Simulation summary

gas-phase reaction Al(EtCp)I2 → AlHI2 + cyclo[C(CHCH3)CHCHCHCH] / transition-state theory on PBE0-D3(BJ) with Lindemann falloff (remark: the same calculation in ωB97M-V missed its lab check on main-group rates; the saddle lies below the separated products; a bond opens before this saddle, over an unknown barrier) / log10 of an upper bound on the rate constant in s⁻¹ (300 °C, in 100 Pa of N2): -3.7
the gas-phase ion-pair formation e⁻ + AlCpMe2 → AlMe2⁺ + Cp⁻ + e⁻ / ωB97M-V//ωB97X-D3(BJ) (remark: not checked against measurements) / thermochemical threshold energy at 0 K: 7.73 eV
Si(100)-(2×1):H with one H per dimer atom, tricarbonyl(2,3-dimethylbutadiene)ruthenium adsorbed, 1.18 nm² supercell, gas pressure 10 Pa / transition-state theory on ωB97M-V//r2SCAN+rVV10 (remark: not checked against measurements) / log10 of the equilibrium fractional coverage by the intact molecule, ignoring reactions (250 °C): -8.2
hafnium disilicide (Cmcm, no. 63), Cl_{i} defect / RPBE (remark: not checked against measurements; a host atom left its site as it relaxed) / formation energy relative to that of Cl's most stable site (extreme Hf-rich limit, where a native defect costs no energy): 3.36 eV / formation energy relative to that of Cl's most stable site (extreme Si-rich limit, where a native defect costs no energy): 2.51 eV / formation energy relative to that of Cl's most stable site (chemical potentials midway between their two extremes): 2.94 eV